compound, symmetry, method, volume per atom [Å3/atom]
YNiS3, Pnma, DFT (PBEsol), 16.8